- Nb3VN4 [P3m1], (11-20) surface, 6.2 Å film: GGA-PBEsol E_vac − E_VBM 4.2 eV